| compound | space group | functional | compression modulus [GPa] |
|---|---|---|---|
| Ta8Ru3Zn | P4/mmm | r²SCAN | 232 |
| CsCl-type TiRu | - | r²SCAN | 231 |